First-principles data

Task: estimate the hybrid DFT (HSE06) result for the Al_Ge-P_Ge associate in Ge-I (trigonal C_3v center with net charge 0, cell parameters taken from experiment).
Answer: mean distance from P to 3 Ge neighbours (for the defect's P, 64-site cell, one k-point) 2.404 Å and bond length Al-P (at the defect, 64-site cell, one k-point) 2.416 Å